DFT results

SevenNet-0 (machine-learned potential) run on ordered W0.5Mo0.5Si2 (Cmmm) finished: ΔEf = -0.49 eV/atom
DFT-PBEsol run on SrPdCdGa2 (P4/nmm), (100) surface, 4.4 Å film finished: average nearest-neighbor distance = 2.667 Å, separation of the film's two opposite outermost atomic planes = 3.147 Å, min. internuclear distance = 2.486 Å
SevenNet-0 (machine-learned potential) run on In3Al2As5 (Imm2) finished: bulk elastic modulus = 50 GPa
DFT-PBEsol run on Co3Sn2S2 (R-3m), Bi substituting for Sn (8-fold site), 1 in 8 finished: density of electronic states g(E) within roughly 0.4 eV on either side of the Fermi level = 0.572 states/eV per atom, spin polarization near EF = 10.68 %, total magnetization of the cell = 3.512 μB, maximum local spin moment = 0.309 μB
DFT-PBEsol run on Ge4TeSe3 (R3m), neutral Ge vacancy (3-fold site), 32-atom cell, from the pure elements finished: defect formation energy = 0.53 eV
DFT (LDA) run on CoNiPt (P3m1), Pd incorporated on the Ni sublattice (PdNi), 25% Pd doping finished: density of electronic states g(E) within roughly 0.4 eV on either side of the Fermi level = 1.199 states/eV per atom, spin polarization near EF = -57.19 %, total magnetization of the cell = 10.47 μB, maximum local spin moment = 1.819 μB
DFT-HSE06 run on Ge5Si (P3m1), (11-20) surface, 6.1-Å-thick slab passivated with hydrogen finished: VBM depth below vacuum = 5.10 eV
WC run on ordered Ge1.5Si1.5N4 (R3), C incorporated on the N sublattice (CN) (next to 2 Ge and 1 Si), 1 out of 16 finished: total magnetization of the cell = 1 μB, maximum local spin moment = 0.234 μB